First-principles data

Formula	Theory	Remark	Result
Cmcm ZrSi2(001) on P42/mnm TiO2(100)	r2SCAN+rVV10	this method failed a lab check: work of separation	interfacial work of separation 1.19 J/m^2
hexagonal Ti2AlN(0001) on a cubic NbN(100) substrate	r2SCAN+rVV10	-	interfacial work of separation 3.60 J/m^2; minimum atom–atom distance between film and substrate 2.08 Å; contact potential difference Φ(Ti2AlN) − Φ(NbN) 1.67 eV
cubic Co2MnSn(111) on a tetragonal YB4(100) substrate	r2SCAN+rVV10	-	interfacial work of separation 4.08 J/m^2; minimum atom–atom distance between film and substrate 2.00 Å; contact potential difference Φ(Co2MnSn) − Φ(YB4) 0.222 eV
hexagonal Ru(0001) on a hexagonal NbSe2(0001) substrate	r2SCAN+rVV10	-	interfacial work of separation 1.97 J/m^2; minimum atom–atom distance between film and substrate 2.44 Å; contact potential difference Φ(Ru) − Φ(NbSe2) -0.552 eV
orthorhombic CrB(010) on a tetragonal Ba2PbO4(001) substrate	r2SCAN+rVV10	this method failed a lab check: work of separation	interfacial work of separation 2.00 J/m^2
orthorhombic Co2Si(101) on a monoclinic HfSe3(001) substrate	r2SCAN+rVV10	this method failed a lab check: work of separation	interfacial work of separation 1.63 J/m^2
cubic Mo(100) on a tetragonal WSi2(001) substrate, lattice match 2	r2SCAN+rVV10	-	interfacial work of separation 5.74 J/m^2; minimum atom–atom distance between film and substrate 2.67 Å; contact potential difference Φ(Mo) − Φ(WSi2) -0.690 eV
cubic Pt(111) on a rhombohedral B6O(0001) substrate	r2SCAN+rVV10	this method failed a lab check: work of separation	interfacial work of separation 4.71 J/m^2
tetragonal Ba2SnO4(001) on a tetragonal TbPO4(110) substrate	r2SCAN+rVV10	-	interfacial work of separation 0.625 J/m^2; minimum atom–atom distance between film and substrate 2.24 Å; dipole-induced potential shift at the interface -2.59 eV
R-3m PtCoO2(01-12) on Fd-3m ZnGa2O4(110)	r2SCAN+rVV10	this method failed a lab check: work of separation	interfacial work of separation 1.40 J/m^2
cubic RhSi(110) on an orthorhombic Mo2C(010) substrate	r2SCAN+rVV10	-	interfacial work of separation 3.68 J/m^2; minimum atom–atom distance between film and substrate 1.89 Å
cubic ScRh3(111) on a cubic HoTl(111) substrate	r2SCAN+rVV10	-	interfacial work of separation 3.33 J/m^2; minimum atom–atom distance between film and substrate 2.74 Å; contact potential difference Φ(ScRh3) − Φ(HoTl) 0.166 eV
I4/mmm WSi2(001) on Fm-3m MgO(100)	r2SCAN+rVV10	this method failed a lab check: work of separation	interfacial work of separation 0.769 J/m^2
orthorhombic Sb2Se3(100) on an orthorhombic SrN6(011) substrate	r2SCAN+rVV10	-	interfacial work of separation 0.260 J/m^2; minimum atom–atom distance between film and substrate 3.23 Å; dipole-induced potential shift at the interface -0.244 eV
6H SiC(0001)B on a hexagonal MoS2(0001) substrate	r2SCAN+rVV10	-	interfacial work of separation 0.626 J/m^2; minimum atom–atom distance between film and substrate 2.27 Å; dipole-induced potential shift at the interface 0.336 eV
orthorhombic NdGaO3(001) on a cubic SrTiO3(110) substrate	r2SCAN+rVV10	-	interfacial work of separation 3.18 J/m^2; minimum atom–atom distance between film and substrate 1.96 Å; dipole-induced potential shift at the interface 0.240 eV
cubic Pd(111) on a rhombohedral GeTe(11-20) substrate	r2SCAN+rVV10	this method failed a lab check: work of separation	interfacial work of separation 2.54 J/m^2
P63/mmc Ti2AlN(0001) on I4/mmm NbGa3(112), fit 2	r2SCAN+rVV10	-	interfacial work of separation 4.06 J/m^2; minimum atom–atom distance between film and substrate 2.58 Å; contact potential difference Φ(Ti2AlN) − Φ(NbGa3) 0.564 eV
cubic Au(110) on a rhombohedral SrZrN2(10-14) substrate	r2SCAN+rVV10	this method failed a lab check: work of separation	interfacial work of separation 1.58 J/m^2
tetragonal MoSi2(001) on an orthorhombic Ba5Sb4(001) substrate	r2SCAN+rVV10	this method failed a lab check: work of separation	interfacial work of separation 1.12 J/m^2
P42/mnm MgF2(110) on F-43m CdS(110)	r2SCAN+rVV10	-	interfacial work of separation 0.320 J/m^2; minimum atom–atom distance between film and substrate 2.34 Å; dipole-induced potential shift at the interface 0.111 eV
Fm-3m CeO2(111) on P63mc ZnO(0001)B, fit 2	r2SCAN+rVV10	-	interfacial work of separation 1.42 J/m^2; minimum atom–atom distance between film and substrate 2.10 Å
cubic Pd3Sn(110) on an orthorhombic NiSi(001) substrate	r2SCAN+rVV10	-	interfacial work of separation 3.69 J/m^2; minimum atom–atom distance between film and substrate 2.34 Å; contact potential difference Φ(Pd3Sn) − Φ(NiSi) -0.275 eV
cubic Au(111) on a hexagonal TaGe2(0001) substrate	r2SCAN+rVV10	-	interfacial work of separation 2.32 J/m^2; minimum atom–atom distance between film and substrate 2.74 Å; contact potential difference Φ(Au) − Φ(TaGe2) 0.776 eV
P63cm YInO3(10-10) on P63/mmc YCuO2(11-22)	r2SCAN+rVV10	-	interfacial work of separation 1.93 J/m^2; minimum atom–atom distance between film and substrate 2.12 Å; dipole-induced potential shift at the interface -1.27 eV
cubic Ni3Si(110) on a hexagonal MnSb(10-10) substrate, lattice match 2	r2SCAN+rVV10	-	interfacial work of separation 2.88 J/m^2; minimum atom–atom distance between film and substrate 2.40 Å; contact potential difference Φ(Ni3Si) − Φ(MnSb) -0.461 eV
Fm-3m NaCl(100) on Pnma Sb2S3(100)	r2SCAN+rVV10	-	interfacial work of separation 0.222 J/m^2; minimum atom–atom distance between film and substrate 2.88 Å; dipole-induced potential shift at the interface -0.124 eV
R-3m RbLuS2(10-14) on P63/mmc BaAgP(11-20)	r2SCAN+rVV10	-	interfacial work of separation 0.710 J/m^2; minimum atom–atom distance between film and substrate 2.69 Å; dipole-induced potential shift at the interface -0.227 eV
hexagonal Ta3AlC2(0001) on a tetragonal InGaAs2(100) [zincblende (110)] substrate	r2SCAN+rVV10	this method failed a lab check: work of separation	interfacial work of separation 2.82 J/m^2
Pm-3m BaNbO3(100) on Pm-3m BaMoO3(100)	r2SCAN+rVV10	-	interfacial work of separation 3.20 J/m^2; minimum atom–atom distance between film and substrate 2.07 Å; contact potential difference Φ(BaNbO3) − Φ(BaMoO3) -0.805 eV
rhombohedral Al2O3(01-12) on an orthorhombic BaI2(101) substrate	r2SCAN+rVV10	-	interfacial work of separation 0.491 J/m^2; minimum atom–atom distance between film and substrate 2.81 Å; dipole-induced potential shift at the interface -1.65 eV
tetragonal Sn(110) on a hexagonal MoS2(0001) substrate	r2SCAN+rVV10	this method failed a lab check: work of separation	interfacial work of separation 0.383 J/m^2